DFT results

compound & space group & case & method & remark & result \\
\hline
Ge2S3Te & P3m1 & - & rVV10 & - & density of states within about 0.2 eV of the Fermi energy 0.386 states/eV per atom \\
SrPd2Sn2 & I4/mmm & - & r2SCAN+SOC & - & density of states within about 0.2 eV of the Fermi energy 0.514 states/eV per atom \\
HfIrSn & F-43m & - & LAK & - & density of states within about 0.2 eV of the Fermi energy 1.185 states/eV per atom; ⟨v_F⟩ 2.878 10⁵ m/s \\
PdNiSi2 & Pmn21 & on the lattice of CoNiSi2 & rSCAN & - & density of states within about 0.2 eV of the Fermi energy 0.253 states/eV per atom \\
Pd4Ga & Cmmm & cell parameters taken from Pd4Si & r2SCAN+rVV10 & - & density of states within about 0.2 eV of the Fermi energy 0.470 states/eV per atom \\
Pt2CuAl & P4/mmm & - & WC & - & density of states within about 0.2 eV of the Fermi energy 0.186 states/eV per atom; ⟨v_F⟩ 5.935 10⁵ m/s \\
TiTa2CN2 & P3m1 & - & LAK & - & density of states within about 0.2 eV of the Fermi energy 0.430 states/eV per atom; spin polarisation near the Fermi level 14.97 %; highest spin moment of any atom 0.535 μ_B \\
Zn3Al & C2/m & under biaxial strain of -1% in the (010) plane & optB88-vdW & - & density of states within about 0.2 eV of the Fermi energy 0.280 states/eV per atom; ⟨v_F⟩ 13.68 10⁵ m/s \\
TiVMoCu & F-43m & - & DFT-LDA & - & density of states within about 0.2 eV of the Fermi energy 1.191 states/eV per atom; ⟨v_F⟩ 2.666 10⁵ m/s \\
Pt3Ag2 & P-3m1 & - & DFT (PBEsol) & - & density of states within about 0.2 eV of the Fermi energy 0.834 states/eV per atom; directionally averaged bare plasma frequency 6.795 eV; in-plane Drude plasma frequency 7.621 eV; Drude plasma frequency for light polarized along c 4.726 eV; product of resistivity and electron mean free path, averaged over directions 7.068 10⁻¹⁶ Ω m²; in-plane ρλ product 5.919 10⁻¹⁶ Ω m² \\
Zr3Te & Pm-3n & - & r2SCAN meta-GGA & - & density of states within about 0.2 eV of the Fermi energy 1.199 states/eV per atom; G_H 27.89 GPa; Young's modulus E in the Hill approximation 76.83 GPa; elastic stiffness constant C11 190.5 GPa; elastic stiffness constant C12 61.09 GPa; elastic stiffness constant C44 14.60 GPa \\
Fe2Al3 & P-3m1 & - & optB88-vdW & not the ground state & density of states within about 0.2 eV of the Fermi energy 0.806 states/eV per atom; spin polarisation near the Fermi level -52.44 %; highest spin moment of any atom 1.770 μ_B \\
Cs2CuPbF6 & Fm-3m & - & LDA+U & - & density of states within about 0.2 eV of the Fermi energy 0.337 states/eV per atom; spin polarisation near the Fermi level -100 %; highest spin moment of any atom 0.681 μ_B \\
ScCdGaAl & Pmmm & - & HSE06 hybrid DFT & - & density of states within about 0.2 eV of the Fermi energy 0.254 states/eV per atom; ⟨v_F⟩ 9.418 10⁵ m/s; G_H 55.54 GPa; Young's modulus E in the Hill approximation 135.2 GPa; ν_H 0.217; longitudinal acoustic velocity (polycrystalline average) 5.204 km/s \\
CaZn3Al & I4mm & - & r2SCAN+rVV10 & - & density of states within about 0.2 eV of the Fermi energy 0.389 states/eV per atom \\
Au2AgIn2Sn & P-4m2 & under biaxial strain of -2.25% in the (001) plane & rMS-RPBEl & - & density of states within about 0.2 eV of the Fermi energy 0.342 states/eV per atom; average in-plane stress (tensile positive) -1.061 GPa \\
Z-phase TaCrN & - & under biaxial strain of -0.75% in the (001) plane & AM05 & - & density of states within about 0.2 eV of the Fermi energy 0.342 states/eV per atom; ΔE vs. the undeformed cell 3.159 meV per atom; average in-plane stress (tensile positive) -6.436 GPa \\
Mo2TiSi3 & Amm2 & [010] axis strained uniaxially by +0.75% & r2SCAN+SOC & - & density of states within about 0.2 eV of the Fermi energy 0.141 states/eV per atom \\
Au3SnBi2 & I4/mmm & - & DFT (PBEsol) & - & density of states within about 0.2 eV of the Fermi energy 0.463 states/eV per atom; elastic stiffness constant C11 107.8 GPa; elastic stiffness constant C12 100.5 GPa; elastic stiffness constant C13 41.27 GPa; elastic stiffness constant C33 162.3 GPa; elastic stiffness constant C44 -1.25 GPa \\
ReRhCoSi & F-43m & - & r2SCAN meta-GGA & - & density of states within about 0.2 eV of the Fermi energy 0.638 states/eV per atom; ⟨v_F⟩ 3.456 10⁵ m/s; spin polarisation near the Fermi level -16.79 %; highest spin moment of any atom 1.884 μ_B \\
Ta2W3IrAl2 & P4mm & - & HISS & - & density of states within about 0.2 eV of the Fermi energy 0.412 states/eV per atom \\
Cu2Al3 & I4/mmm & - & HSE06 hybrid DFT & - & density of states within about 0.2 eV of the Fermi energy 0.304 states/eV per atom \\
TaCu & P4/mmm & - & r2SCAN+rVV10 & - & density of states within about 0.2 eV of the Fermi energy 0.827 states/eV per atom; ⟨v_F⟩ 5.177 10⁵ m/s \\
MnTeF & P3m1 & cell parameters taken from MnSeF & r2SCAN meta-GGA & - & density of states within about 0.2 eV of the Fermi energy 0.278 states/eV per atom; ⟨v_F⟩ 6.763 10⁵ m/s; spin polarisation near the Fermi level 39.18 %; highest spin moment of any atom 4.201 μ_B \\
Nb6RuAu & Pm-3 & - & DFT (PBEsol) & - & density of states within about 0.2 eV of the Fermi energy 0.764 states/eV per atom; G_H 86.73 GPa; Young's modulus E in the Hill approximation 229.3 GPa; elastic stiffness constant C11 391.2 GPa; elastic stiffness constant C12 126.2 GPa; elastic stiffness constant C44 64.89 GPa \\
LaNiAl4Ge2 & R-3m & - & HISS+SOC & - & density of states within about 0.2 eV of the Fermi energy 0.158 states/eV per atom \\
Ca2Au3Ga & Pmm2 & - & MS0 & doubtful: it relaxed to a cell whose proportions differ from the given one's by over 8% & density of states within about 0.2 eV of the Fermi energy 0.531 states/eV per atom \\
La2CuAg & R3m & - & vdW-DF & - & density of states within about 0.2 eV of the Fermi energy 1.401 states/eV per atom; ⟨v_F⟩ 1.766 10⁵ m/s \\
Ti4TaAg3Al2 & P4mm & - & DFT (PBEsol) & - & density of states within about 0.2 eV of the Fermi energy 1.023 states/eV per atom; G_H 54.31 GPa; Young's modulus E in the Hill approximation 143.6 GPa; elastic stiffness constant C11 190.7 GPa; elastic stiffness constant C12 99.87 GPa; elastic stiffness constant C13 110.8 GPa \\
Ba3La & Cmmm & cell parameters taken from Ba3Sr & r2SCAN meta-GGA & - & density of states within about 0.2 eV of the Fermi energy 1.566 states/eV per atom; ⟨v_F⟩ 2.188 10⁵ m/s; directionally averaged bare plasma frequency 1.942 eV; product of resistivity and electron mean free path, averaged over directions 35.78 10⁻¹⁶ Ω m² \\
Ta2Li & P2_1/m & - & HSE06 hybrid DFT & - & density of states within about 0.2 eV of the Fermi energy 0.817 states/eV per atom; G_H 21.91 GPa; Young's modulus E in the Hill approximation 60.42 GPa; ν_H 0.379; longitudinal acoustic velocity (polycrystalline average) 3.147 km/s; polycrystalline shear wave velocity 1.390 km/s \\
Heusler Co2FeSn & Fm-3m & - & HSE06 hybrid DFT & - & density of states within about 0.2 eV of the Fermi energy 0.154 states/eV per atom; spin polarisation near the Fermi level 50.36 %; G_H 85.02 GPa; Young's modulus E in the Hill approximation 215.7 GPa; elastic stiffness constant C11 236.5 GPa; elastic stiffness constant C12 114.4 GPa \\